DFT results

- Hg₅Sn₃Se₈ in R3̄m, No. 166: PET-OMat-S (machine-learned potential) formation energy -0.2 eV/atom
- Pb₂SnSe₂Te in P3m1, No. 156: GGA-PBEsol formation energy -0.4 eV/atom